Formula; System; Functional; Remark; Free-surface segregation energy, ΔE_seg^FS, relative to substitutional solute in bulk Mo, with the solute where cleavage leaves it (negative = segregation favored) [eV]
Sn at the Σ13 symmetric tilt grain boundary of bcc Mo with boundary plane (510) and tilt axis [001]; one solute atom per 0.76 nm²; r²SCAN; not checked against measurements; -2.84